First-principles data

- H_O (one H on an O site) in amorphous In-Ga-Zn oxide with In:Ga:Zn = 3:1:2, net charge 0, bond lengths: H-Ga 1.67 Å, H-In 2.09/2.43 Å, closest H-O contact: 2.52 Å: DFT (r2SCAN) (remark: a learned potential made the glass) Bader charge of H -0.48 e
- H interstitial in amorphous In-Ga-Zn-O (In:Ga:Zn = 2:1:2), q = 0, H–Zn = 1.74 and 1.95 Å, nearest O at 2.37 Å from H: DFT (r2SCAN) (remark: a learned potential made the glass) Bader charge of H -0.21 e
- rhenium [P6_3/mmc], bound vacancy–hydrogen pair, H in 3-fold Re coordination: DFT (r2SCAN) Bader charge of H -0.29 e, Bader volume of H 4.3 Å³
- O vacancy holding one H in amorphous In-Ga oxide (In:Ga = 3:1), q = 0, H–In = 1.86 and 2.14 Å, nearest O at 2.56 Å from H: DFT (r2SCAN) (remark: a learned potential made the glass) Bader charge of H -0.44 e